Formula & Space group & Theory & Calculated E$_g$ [eV] \\
\hline
LuZnBe(PO4)F4 & Pmma & hybrid DFT (HSE06) & 6.28 \\
CdPtO$_3$ & R-3 & hybrid DFT (HSE06) & 2.79 \\
SbSe$_2$ & Cmc2$_1$ & G0W0 with spin-orbit coupling & 1.19 \\
Ce$_7$Y$_2$Pt$_2$Pa$_2$O$_{24}$ & Imm2 & hybrid DFT (HSE06) & 2.12 \\